First-principles data

Task: estimate the harmonic transition-state theory on rev-vdW-DF2 result for the reaction CoCp(CO)2* → Co(cyclo[CCHCHCHCH])(CO)2* + H* on Si-terminated CoSi2(111) precovered with 16.1 Si per nm² (in-plane cell area 1.49 nm²) (remark: this method missed its lab check on clean surfaces' barriers; the barrier may be too high, as the path starts above the reactants' lowest state; the barrier may be too low, as DFT didn't follow the whole path; may be too fast, as any rise to the separated fragments isn't counted).
Answer: log10 of the forward rate coefficient in s⁻¹ at 200 °C 5.5, log10 of the forward rate coefficient in s⁻¹ at 300 °C 6.9, log10 of the forward rate coefficient in s⁻¹ at 400 °C 7.9 and log₁₀ of the surface reaction probability per collision from the gas phase at 300 °C -4.0

Q: What does harmonic transition-state theory on rev-vdW-DF2 give for the surface reaction C$_{2}$H$_{4}$* → CH$_{2}$CH* + H* on the Al-terminated γ-TiAl(110) surface (remark: this method missed its lab check on barriers)?
A: The log10 of the forward rate coefficient in s⁻¹ at 200 °C is 10.7, the log10 of the forward rate coefficient in s⁻¹ at 300 °C is 11.1, the log10 of the forward rate coefficient in s⁻¹ at 400 °C is 11.4, the log10 of the reverse reaction rate per site in s⁻¹ at unit coverages and 300 °C is 3.7 and the log₁₀ of the surface reaction probability per collision from the gas phase at 300 °C is -3.3.

Q: What does harmonic transition-state theory on optB88-vdW//rev-vdW-DF2 give for the reaction Ru(C6H6)(tmm)* → Ru(cyclo[CCHCHCHCHCH])(tmm)* + H* on Ru(0001) (tmm: trimethylenemethane) (remark: the same calculation in rev-vdW-DF2 missed its lab check on barriers)?
A: The log10 of the forward rate coefficient in s⁻¹ at 200 °C is 5.7, the log10 of the forward rate coefficient in s⁻¹ at 300 °C is 6.9, the log10 of the forward rate coefficient in s⁻¹ at 400 °C is 7.7, the log10 of the reverse reaction rate per site in s⁻¹ at unit coverages and 300 °C is -18.8 and the log₁₀ of the surface reaction probability per collision from the gas phase at 300 °C is 0.0.

Task: estimate the harmonic transition-state theory on r²SCAN+rVV10//rev-vdW-DF2 result for the reaction Rh(CO)2* → Rh(CO)* + CO* on Al/Rh-terminated RhAl(110) (remark: the same calculation in rev-vdW-DF2 missed its lab check on barriers).
Answer: log10 of the forward rate coefficient in s⁻¹ at 200 °C 6.8, log10 of the forward rate coefficient in s⁻¹ at 300 °C 8.0, log10 of the forward rate coefficient in s⁻¹ at 400 °C 8.8 and log10 of the reverse reaction rate per site in s⁻¹ at unit coverages and 300 °C 10.2

Q: What does harmonic transition-state theory on rev-vdW-DF2 give for MoCl$_{4}$* dissociation to MoCl$_{3}$* + Cl* over the hexagonal MoSi$_{2}$(10$\bar{1}$1) surface with Si termination (remark: this method missed its lab check on barriers; the surface itself rearranges; the barrier may be too low, as DFT didn't follow the whole path)?
A: The log10 of the forward rate coefficient in s⁻¹ at 200 °C is 11.7, the log10 of the forward rate coefficient in s⁻¹ at 300 °C is 11.8, the log10 of the forward rate coefficient in s⁻¹ at 400 °C is 11.9, the log10 of the reverse reaction rate per site in s⁻¹ at unit coverages and 300 °C is 2.9 and the log₁₀ of the surface reaction probability per collision from the gas phase at 300 °C is 0.0.

Task: estimate the harmonic transition-state theory on rev-vdW-DF2 result for Al(C$_{2}$H$_{5}$)$_{3}$* dissociation to Al(C$_{2}$H$_{5}$)$_{2}$* + C$_{2}$H$_{5}$* on Sc-precovered Al$_{3}$Sc(111) (Al/Sc termination, 10.3 Sc adatoms nm⁻²) (in-plane cell area 1.16 nm²) (remark: this method missed its lab check on clean surfaces' barriers; the surface itself rearranges; the saddle has no imaginary mode on a rigid slab; the program warned about an electronic state; may be too fast, as any rise to the separated fragments isn't counted).
Answer: log10 of the forward rate coefficient in s⁻¹ at 200 °C 7.3, log10 of the forward rate coefficient in s⁻¹ at 300 °C 8.5 and log10 of the forward rate coefficient in s⁻¹ at 400 °C 9.3

Q: What does harmonic transition-state theory on rev-vdW-DF2 give for the dissociation of adsorbed CH$_{3}$CHCH$_{2}$ into adsorbed CH$_{3}$CHCH and adsorbed H on the Si-terminated (021) surface of C49-TiSi$_{2}$ (indexed with a < c < b) (remark: this method missed its lab check on barriers; the barrier may be too low, as DFT didn't follow the whole path)?
A: The log10 of the forward rate coefficient in s⁻¹ at 200 °C is 5.2, the log10 of the forward rate coefficient in s⁻¹ at 300 °C is 6.5, the log10 of the forward rate coefficient in s⁻¹ at 400 °C is 7.5, the log10 of the reverse reaction rate per site in s⁻¹ at unit coverages and 300 °C is 3.7 and the log₁₀ of the surface reaction probability per collision from the gas phase at 300 °C is -1.7.

Task: estimate the harmonic transition-state theory on r²SCAN+rVV10//rev-vdW-DF2 result for the dissociation step *Hf(NH)Cl$_{3}$ → *HfCl$_{3}$ + *NH on the (100) facet of HfN terminated by both Hf and N (remark: the same calculation in rev-vdW-DF2 missed its lab check on barriers; only an estimate, as no saddle converged).
Answer: log10 of the forward rate coefficient in s⁻¹ at 200 °C -14.7, log10 of the forward rate coefficient in s⁻¹ at 300 °C -9.9 and log10 of the forward rate coefficient in s⁻¹ at 400 °C -6.6

Task: estimate the harmonic transition-state theory on optB88-vdW//rev-vdW-DF2 result for the dissociation step *SiH$_{3}$CH$_{2}$CHCH$_{2}$ → *CH$_{2}$CHCH$_{2}$ + *SiH$_{3}$ on the (100) facet of CoSi terminated by both Co and Si (remark: the same calculation in rev-vdW-DF2 missed its lab check on barriers; it probably has a faster way to split).
Answer: log10 of the forward rate coefficient in s⁻¹ at 200 °C 2.1, log10 of the forward rate coefficient in s⁻¹ at 300 °C 4.1, log10 of the forward rate coefficient in s⁻¹ at 400 °C 5.5, log10 of the reverse reaction rate per site in s⁻¹ at unit coverages and 300 °C 3.3 and log₁₀ of the surface reaction probability per collision from the gas phase at 300 °C 0.0

Q: What does harmonic transition-state theory on rev-vdW-DF2 give for the reaction Rh(acac)(cod)* + O* → Rh(cod)* + CH3C(O)2CHC(CH3)O* on Rh(111) (acac: acetylacetonate, cod: 1,5-cyclooctadiene) (remark: this method missed its lab check on barriers; the saddle is only one stage's, and another may be higher; DFT didn't follow the whole path)?
A: The log10 of the forward rate coefficient in s⁻¹ per surface site at 200 °C, for unit coverages of the reactants is -0.6, the log10 of the forward rate coefficient in s⁻¹ per surface site at 300 °C, for unit coverages of the reactants is 1.8, the log10 of the forward rate coefficient in s⁻¹ per surface site at 400 °C, for unit coverages of the reactants is 3.5 and the log10 of the reverse reaction rate per site in s⁻¹ at unit coverages and 300 °C is 8.3.

Task: estimate the harmonic transition-state theory on r²SCAN+rVV10//rev-vdW-DF2 result for cleavage of oxygen from surface-bound MoOI, with MoI and O both staying adsorbed, on Mo$_{3}$Si(110) terminated by silicon (remark: the same calculation in rev-vdW-DF2 missed its lab check on barriers).
Answer: log10 of the forward rate coefficient in s⁻¹ at 200 °C 1.5, log10 of the forward rate coefficient in s⁻¹ at 300 °C 3.5, log10 of the forward rate coefficient in s⁻¹ at 400 °C 5.0 and log10 of the reverse reaction rate per site in s⁻¹ at unit coverages and 300 °C 8.1

Task: estimate the harmonic transition-state theory on optB88-vdW//rev-vdW-DF2 result for the reaction MoO2Br* → MoOBr* + O* on Mo(110) (remark: the same calculation in rev-vdW-DF2 missed its lab check on barriers; the saddle has no imaginary mode on a rigid slab; the saddle is mainly another motion than the bond's breaking).
Answer: log10 of the forward rate coefficient in s⁻¹ at 200 °C 8.8, log10 of the forward rate coefficient in s⁻¹ at 300 °C 9.4, log10 of the forward rate coefficient in s⁻¹ at 400 °C 9.8 and log10 of the reverse reaction rate per site in s⁻¹ at unit coverages and 300 °C 3.9